Within GGA-PBEsol, the band of the bend of OH bonded to Si (mixed with the motion of the slab's own bonds; one mode per cell) at the reacting site after the step O-SiMe3* + SiH2Cl2 → O-SiH2Cl* + SiMe3Cl (earlier: SiMe3(NMe2) binds at O-H and loses NMe2 as HNMe2) on α-cristobalite SiO2(101) surface with 4.9 single silanol groups per nm² (1.6 nm² per periodic cell) (remark: not checked against measurements; the product may have lower forms; less sure, as it couples to atoms that were held; rough, from few k-points) is found to have an IIR per cell (in-plane, x + y) of 290 km/mol.